Calculated properties

[DFT (r2SCAN)] Mo5Cr2 [Fmmm], +2% equibiaxial strain in (001): average DOS within approximately ±0.2 eV of the Fermi level = 0.677 states/eV per atom
[DFT-PBEsol] ZrNb2N3 [Immm], under biaxial strain of +2% in the (001) plane, other dimensions fixed: average DOS within approximately ±0.2 eV of the Fermi level = 0.417 states/eV per atom, strain-induced change in total energy = 18.40 meV per atom, mean in-plane stress (negative in compression) = 13.14 GPa
[optB86b-vdW] VMoS4, two-dimensional (2D) nanosheet: average DOS within approximately ±0.2 eV of the Fermi level = 0.542 states/eV per atom
[AM05] Zr2CN [C2/m]: average DOS within approximately ±0.2 eV of the Fermi level = 0.255 states/eV per atom
[DFT (r2SCAN)] Pd6GeSi2 [P-62m]: average DOS within approximately ±0.2 eV of the Fermi level = 0.202 states/eV per atom
[DFT (r2SCAN)] TaMnMoP3 [R3], on the lattice of TaWMoP3: average DOS within approximately ±0.2 eV of the Fermi level = 0.469 states/eV per atom, spin polarisation of the electronic states near the Fermi level = 63.06 %, highest spin moment of any atom = 3.208 Bohr magnetons
[DFT-PBEsol] TiPdSi4 [F222], under 20 GPa: average DOS within approximately ±0.2 eV of the Fermi level = 0.535 states/eV per atom
[DFT (LDA)] rock-salt GaTe [Fm-3m], at 4 GPa: average DOS within approximately ±0.2 eV of the Fermi level = 0.343 states/eV per atom
[DFT (r2SCAN)] KGdIr2Se6 [P4/mmm], fixed KGdIr2S6 cell: average DOS within approximately ±0.2 eV of the Fermi level = 0.548 states/eV per atom, spin polarisation of the electronic states near the Fermi level = -3.46 %
[AM05] ZrNbN2 [P4/mmm]: average DOS within approximately ±0.2 eV of the Fermi level = 0.451 states/eV per atom
[DFT (LDA)] NbPtS2Se2 [P3m1]: average DOS within approximately ±0.2 eV of the Fermi level = 0.516 states/eV per atom
[DFT-PBE] Sc2TaNbSe6 [R3], +1% equibiaxial strain in (0001): average DOS within approximately ±0.2 eV of the Fermi level = 0.534 states/eV per atom, strain-induced change in total energy = 1.400 meV per atom, mean in-plane stress (negative in compression) = 0.985 GPa
[DFT-PBEsol] TeSe [P4/mmm], -0.75% [110] uniaxial strain: average DOS within approximately ±0.2 eV of the Fermi level = 0.524 states/eV per atom, average band velocity magnitude at EF = 14.54 10⁵ m/s
[vdW-DF-cx] Ag3Cu3Al2 [R-3m]: average DOS within approximately ±0.2 eV of the Fermi level = 0.271 states/eV per atom
[TPSS] MoRu [P-3m1]: average DOS within approximately ±0.2 eV of the Fermi level = 1.035 states/eV per atom
[DFT (LDA)] indium (In) [Pm-3m]: average DOS within approximately ±0.2 eV of the Fermi level = 0.513 states/eV per atom, average band velocity magnitude at EF = 14.02 10⁵ m/s, elastic stiffness c11 = 98.99 GPa, elastic stiffness c12 = 18.92 GPa, elastic stiffness c44 = -4.36 GPa
[DFT (LDA)] Zn2SnSe2Te [I4/mmm]: average DOS within approximately ±0.2 eV of the Fermi level = 0.264 states/eV per atom
[DFT-PBEsol] MnP-type nickel germanide, +2% equibiaxial strain in (001): average DOS within approximately ±0.2 eV of the Fermi level = 0.281 states/eV per atom, strain-induced change in total energy = 7.233 meV per atom, mean in-plane stress (negative in compression) = 4.307 GPa
[PW91] WN [P63mc]: average DOS within approximately ±0.2 eV of the Fermi level = 0.694 states/eV per atom
[WC] TiAl3N4 [P-43m]: average DOS within approximately ±0.2 eV of the Fermi level = 0.468 states/eV per atom, highest spin moment of any atom = 0.107 Bohr magnetons
[DFT (r2SCAN)] HgTlAsCl [P3m1], at 2 GPa (remark: doubtful): average DOS within approximately ±0.2 eV of the Fermi level = 0.175 states/eV per atom, average band velocity magnitude at EF = 9.250 10⁵ m/s
[PBE+D3(BJ)] InGaAl2Se6 [P-3m1], -1.5% equibiaxial strain in (10-10): average DOS within approximately ±0.2 eV of the Fermi level = 0.342 states/eV per atom, strain-induced change in total energy = 1.811 meV per atom, mean in-plane stress (negative in compression) = -0.841 GPa
[DFT-PBEsol] VSnS4 [Cmmm]: average DOS within approximately ±0.2 eV of the Fermi level = 0.395 states/eV per atom, spin polarisation of the electronic states near the Fermi level = 64.12 %, highest spin moment of any atom = 1.099 Bohr magnetons
[DFT-PBEsol] Bi2RuLaO6 [R3]: average DOS within approximately ±0.2 eV of the Fermi level = 0.468 states/eV per atom, spin polarisation of the electronic states near the Fermi level = -93.54 %, highest spin moment of any atom = 0.747 Bohr magnetons
[rev-vdW-DF2] PbSiSb2 [R3m], at 2 GPa (remark: doubtful: the k-mesh, or the interpolation on it, may be too coarse): average DOS within approximately ±0.2 eV of the Fermi level = 0.386 states/eV per atom
[vdW-DF-cx] MgZn [Pmma]: average DOS within approximately ±0.2 eV of the Fermi level = 0.304 states/eV per atom, average band velocity magnitude at EF = 9.790 10⁵ m/s
[DFT (r2SCAN)] Au2In [P6_3/mmc]: average DOS within approximately ±0.2 eV of the Fermi level = 0.248 states/eV per atom
[DFT-PBEsol] Au2ClBr [Amm2]: average DOS within approximately ±0.2 eV of the Fermi level = 0.202 states/eV per atom, average band velocity magnitude at EF = 3.654 10⁵ m/s
[DFT-PBEsol] Ba2TaIrO6 [P4/mmm], +3% biaxial strain in the (001) plane: average DOS within approximately ±0.2 eV of the Fermi level = 0.360 states/eV per atom, strain-induced change in total energy = 28.18 meV per atom, mean in-plane stress (negative in compression) = 10.57 GPa
[DFT-PBEsol] BeGeCTe [I2_12_12_1], -0.8% [100] uniaxial strain (remark: doubtful): average DOS within approximately ±0.2 eV of the Fermi level = 0.162 states/eV per atom
[rVV10] Ge2SbGaTe5 [P3m1]: average DOS within approximately ±0.2 eV of the Fermi level = 0.350 states/eV per atom
[DFT-PBEsol] MgLaHg2 [Fm-3m]: average DOS within approximately ±0.2 eV of the Fermi level = 0.500 states/eV per atom, average band velocity magnitude at EF = 7.115 10⁵ m/s